{"formula": "Mg₂O₈Sb₂Sr", "sg": "R3̄, No. 148", "xc": "r²SCAN+D3(BJ)", "formation energy [eV/atom]": -2.2}
{"formula": "La-Pd-Zn-Pb compound LaPdZnPb₂", "sg": "I4̄m2, No. 119", "xc": "r²SCAN", "frequency of the lowest Γ-point optical mode (negative values denote imaginary frequencies) [cm⁻¹]": -56.07}